Simulation summary

Mg4RhPd2Au (space group R-3m), (11-20) surface, 6.7 Å film
functional: DFT-PBEsol
work function Φ: 4.19 eV